| compound | space group | case | theory | result | expt. |
|---|---|---|---|---|---|
| Fe2LiO8Rh3 | R3m, #160 | - | r2SCAN+U | net magnetic moment 0.00 μB/atom | - |
| δ′-strontium metasilicate | P21/c, #14 | - | r2SCAN meta-GGA | net magnetic moment 0.00 μB/atom | - |
| Ba2MoO5 | P1 | - | HSE06 hybrid DFT | formation energy -2.57 eV/atom | - |
| HfNb6Mo2 | C2/m | (203) surface | r2SCAN meta-GGA | surface energy 2.36 J/m2 | - |
| C4CrTi4 | I4/m, #87 | - | PBEsol+DMFT at 600 K with a fixed double counting, paramagnetic | paramagnet's gap by DMFT 0.0 eV; largest instantaneous local moment along one axis by DMFT 2.80 μB; paramagnet's largest lasting local moment along one axis by DMFT 2.19 μB | - |
| C3Hf2Ta2 | R-3m, #166 | - | r2SCAN meta-GGA | volume 13.1 Å³/atom | - |
| CoFePd6 | P4/mmm, #123 | - | r2SCAN meta-GGA | net magnetic moment 0.95 μB/atom | - |
| Al4O8Si | P21, #4 | - | r2SCAN meta-GGA | bulk modulus 174 GPa | Al4O8Si (mullite, Pbam): bulk modulus = 167.5 GPa (single crystal, 298 K, derived from single-crystal elastic constants, resonant ultrasound spectroscopy) |
| Ca3Cr2LaO12Ti2 | P1, #1 | - | HSE06 hybrid DFT | formation energy -3.00 eV/atom | - |
| Zr2TaTe6 | C2/m | - | r2SCAN meta-GGA | formation energy -0.82 eV/atom | - |
| AuGaI4 | I-4, #82 | - | optB86b-vdW | net magnetic moment 0.00 μB/atom | - |
| F8Sc2Sr | I-42m, #121 | temperature: 300 | PET-MAD, anharmonic (SCPH), on a structure that the potential relaxed and DFT didn't | lowest static frequency in the superlattice at 300 K by SCPH in a learned potential 25 cm⁻¹; static frequency of the softest mode that doubles the cell at 300 K by SCPH in a learned potential 25 cm⁻¹; anharmonicity σ, with zero-point motion, at 300 K by SCPH in a learned potential 0.28; vibrational free energy at 300 K by SCPH in a learned potential 10.3 meV per atom; temperature from which it is stable by SCPH in a learned potential 0.0 K; anharmonicity σ, without zero-point motion, at 300 K by SCPH in a learned potential 0.27 | - |
| Na3Ni2O6Sb | C2/m, #12 | - | r2SCAN+U | gain of a spin spiral over the lowest collinear order 0.0 meV per magnetic atom; share of a twist's cost that competing couplings take away 5 %; angle from collinear of the spiral's nearest spins that turn 0.00 °; twist of the spin spiral 0 ° per nm | - |
| HgO4Y2 | C2/m, #12 | - | r2SCAN meta-GGA | bulk modulus 122 GPa | - |
| SrMnO3 (strontium manganite) | Pm-3m, #221 | - | r2SCAN meta-GGA | largest atomic moment 2.39 μB; magnetisation 0.00 T; lead of parallel spins over the best other order -107 meV per magnetic atom | ordered moment = 2.6 μB (cubic perovskite, for Mn) |
| Ca4Al6O13 | I-43m | - | r2SCAN, harmonic | lowest optical phonon at Γ (negative if imaginary) by r2SCAN 68 cm⁻¹; highest phonon at Γ without the LO shift by r2SCAN 868 cm⁻¹; lowest phonon among the waves that double the cell (negative if imaginary) by r2SCAN 75 cm⁻¹; most imaginary phonon (negative, or 0 if there is none) by r2SCAN 0 cm⁻¹; top of the phonon spectrum by r2SCAN 907 cm⁻¹; mean phonon frequency by r2SCAN 431 cm⁻¹ | - |